Task: estimate the r2SCANh result for Na4Ga2SnO7 (space group P21).
Answer: volume 13.9 Å³ per atom